First-principles data

hexagonal YRu3AlSn [P6/mmm] by LDA (VWN) => electronic density of states near the Fermi level (within about 0.4 eV) 1.116 states/eV per atom